COH(ads) on O-precovered Rh(111) with an O areal density of 6.0 × 10^14 cm⁻² (1.01 nm² surface supercell) was studied in rev-vdW-DF2, where its minimum bond length from adsorbed-species carbon to surface rhodium equals 1.97 Å, its d(C–O) in the adsorbate equals 1.32 Å and its d(O–H) in the adsorbate equals 0.98 Å.